Task: estimate the PBEsol on rescaled r2SCAN geometries result for an extra Ar atom in amorphous WN (in one cell, at the highest saddle of the easiest endless path, with nearby atoms W 2.22, N 2.35, N 2.41, W 2.47, N 2.54 Å away, without zero-point energy) (remark: not checked against measurements; for H in metallic glasses such barriers are mostly above the measured ones; a learned potential made the glass).
Answer: permeation barrier per Ar atom with respect to Ar gas 8.98 eV

Q: What does HSE06 give for Nb on Hf's site next to Zr on Hf's site in monoclinic HfO2 (P21/c) (charge -1, spin 1, about C1 symmetry)?
A: The combined contribution of all hafnium atoms to the net spin magnetisation is 0.08 electrons, the combined contribution of all niobium atoms to the net spin magnetisation is 1.49 electrons, the combined contribution of all oxygen atoms to the net spin magnetisation is 0.42 electrons and the combined contribution of all zirconium atoms to the net spin magnetisation is 0.02 electrons.

Q: What does r2SCAN+rVV10 give for (0001)-oriented wurtzite Al₀.₆₇Sc₀.₃₃N sandwiched between bottom Pt(111) and top Pd(111) in short circuit (8 cation planes thick, ordered alloy with zigzag chains of the rarer cation, fcc Pt and fcc Pd strained to fit the film, abrupt single-domain model, at the top electrode) (remark: this method missed its lab check; includes any change in the interface's bonding)?
A: The ΔΦB for electrons (P away from electrode − P toward electrode) is 0.25 eV and the effective screening length of the electrodes is 0.011 Å.

Q: What does r2SCAN+rVV10 with HSE06 band edges give for a Feᵢ center in zinc-blende gallium(III) antimonide (remark: a lower state may be missing; a further charge may be stable)?
A: The highest stable charge q is 1 e and the q_min (lowest stable charge state) is 0.00 e.

Q: What does PBEsol on HSE06 geometries give for Mo on Al's site in wurtzite AlN (P63mc) (charge +1, spin 1, about C3v symmetry, nucleus: Mo with 4 N at 1.96 to 2.06 Å, part of the defect and with the most spin) (remark: transition-metal guests' couplings missed their lab check; the orbital term is left out, and may be large)?
A: The a_iso for molybdenum-95 is 50.4 MHz and the molybdenum-95 axial hyperfine coupling b (A∥ = a + 2b) is -8.74 MHz.

Task: estimate the ωB97M-V/SMD//B3LYP-D4 result for the fourth intermediate in the aqueous cleavage of the Si-N bond of Si(NH2)3-NH2 (a cluster model of silicon nitride) by acid hydrolysis with H3O⁺ (4 further explicit waters, etchant at 1 mol/L, associative path; at this point: adduct).
Answer: Si-N WBO (bond to leaving group) 0.45, IAO charge on the central Si atom 1.74 e, leaving-nitrogen IAO charge -0.77 e and new-bond Si–O Wiberg index 0.69

Task: estimate the RPBE ΔSCF on r2SCAN+rVV10 geometries result for a surface Co atom (bonded to 9 Co, and to N of the adsorbate; 0.3 Å above the adsorbate-free surface's top heavy atom) beside intact adsorbed NMe3 on clean Co(0001) surface (adsorbate coverage of 1.19 per nm²) (remark: its lab check passed, but had no case like this; about the mean of a spin-split line).
Answer: Co 2p3/2 chemical shift referenced to the substrate's own Co 2p3/2 line -0.16 eV

Task: estimate the r2SCAN on r2SCAN+rVV10 geometries result for intact adsorbed WF6 on clean W(110) surface (adsorbate coverage of 0.88 per nm²) (remark: at best metastable, as a reacted form is lower).
Answer: work function Φ of the adsorbate/substrate system 5.52 eV

Q: What does r2SCAN ΔSCF on r2SCAN+rVV10 geometries give for a surface O atom (bonded to H and 2 La, and to Hf of the adsorbate; 0.1 Å above the adsorbate-free surface's top heavy atom) beside intact adsorbed HfCl4 on hydroxylated h-La₂O₃(0001) with 10.0 OH nm⁻² (adsorbate coverage of 0.83 per nm²) (remark: its lab check passed, but had no case like this; one of several forms of this termination; the surface is metastable, as it has a lower form; a bond of the surface opens; a little less sure, as it converged slowly)?
A: The O 1s core-level binding energy (CLBE, from the surface's pre-adsorption vacuum level, aligned to one measured peak) is 535.09 eV.

Task: estimate the harmonic transition-state theory on RPBE//rev-vdW-DF2 result for the reaction Hf(NH2)F3* + H* → Hf(NH2)F2* + HF* on Hf/N-terminated HfN(100) (remark: a lower path, on which other bonds change too, may exist; freeing the products takes more than this barrier; a much lower path may exist; the saddle is mainly another motion than the bond's breaking; a reactant or product has no intact minimum).
Answer: log10(kf/s⁻¹) at 200 °C, per site at unit coverages -17.6, log10(kf/s⁻¹) at 300 °C, per site at unit coverages -12.0 and log10(kf/s⁻¹) at 400 °C, per site at unit coverages -8.1

Task: estimate the r2SCAN+rVV10 result for the reaction B-N + HBr → B-Br + H-N of one molecule with one B-N bond in amorphous SiBCN with 8% H (modelled as Si28B24N54C8H10) (at one 1.45 Å bond picked for a low transition state, with the attacked B bonded to 3 N, and the leaving N to 1 H and 2 B at angles of 104° and 118° to the bond) (remark: the glass is a bond-switching model; this glass's gap and easiest reactions may be those of defects; the molecule splits at another bond first; the attacked bond doesn't fully break).
Answer: ZPVE contribution to the reaction energy ΔEr (w.r.t. the gas-phase reactant and guest-free glass) 0.19 eV

Q: What does r2SCAN give for a Ti₂AlN(0001) slab (P6₃/mmc) (MAX-phase structure, 27.2 Å slab, relaxed in the 1×1 cell, cut between atomic planes 2.24 Å apart, with Ti outermost on one side and Al on the other, on the side cut with Ti outermost, for the outermost Ti atom) (remark: r2SCAN probably overstates the clean faces' magnetism)?
A: The z − z_bulk (z along the outward surface normal) is -0.03 Å, the displacement parallel to the surface from the ideal bulk site is 0.00 Å, the Bader charge is 1.02 e, the shortest titanium-nitrogen distance is 2.066 Å and the site-resolved magnetic moment is 0.43 Bohr magnetons.